Calculated properties

Task: estimate the GGA-PBEsol result for Ti2AgC (P-3m1).
Answer: compression modulus 137 GPa

Task: estimate the r2SCAN+rVV10 result for TaNi2Se2 (Pnma).
Answer: density ρ 8.85 g/cc, energy above the convex hull of competing phases 17 meV/atom, atomisation energy per atom 5.28 eV atom⁻¹ and N(EF) 0.55 per eV per atom

Task: estimate the r²SCAN result for antiperovskite MgNi3C.
Answer: density ρ 6.51 g/cc, energy above the convex hull of competing phases 53 meV/atom, atomisation energy per atom 4.77 eV atom⁻¹ and N(EF) 0.96 per eV per atom

Q: What does r2SCAN+U give for Ni6Ga2O9 (P-31m)?
A: The largest atom-resolved magnetic moment is 1.65 Bohr magnetons, the μ0M is 0.00 T and the ferromagnetic stabilization energy relative to the lowest competing magnetic order is -59.1 meV per magnetic atom.

Task: estimate the r2SCAN+rVV10 result for Hg5(SO4)S4 (I-4).
Answer: density ρ 7.39 g/cc and atomisation energy per atom 2.83 eV atom⁻¹

Experimentally, BaUO4 (Pbcm) has a density of 7.56 g/cm³ (orthorhombic, 298 K).
Task: estimate the r2SCANh result for BaUO4 (Pbcm).
Answer: theoretical smallest direct band-gap energy Eg,dir 3.45 eV and density ρ 7.55 g/cc

Task: estimate the r2SCAN+rVV10 result for CuGa4As3Te2 (I-4m2).
Answer: shallow-donor binding energy in the hydrogenic effective-mass approximation 3.3 meV, aB* of a hydrogen-like donor 155.1 Å and effective static dielectric constant seen by a point charge 14.0

Q: What does r²SCAN give for Cu4TaW3O16 (P1)?
A: The compression modulus is 140 GPa.

Task: estimate the r²SCAN result for a neutral sulfur vacancy (V_{S}) in K2Pd3S4 (Fmmm) (under sulfur-rich conditions).
Answer: defect formation enthalpy ΔHf 2.04 eV

Task: estimate the r2SCAN+rVV10 result for LiBe6I13 (R-3).
Answer: volume 31.3 Å3/atom

Q: What does r2SCAN+D4 give for ZrAs3 (P21/m) (nonmagnetic calculation)?
A: The volume is 20.0 Å3/atom.

Task: estimate the r²SCAN result for Ni3Ga2GeSi3 (Pmmn).
Answer: ΔHf -0.35 eV atom⁻¹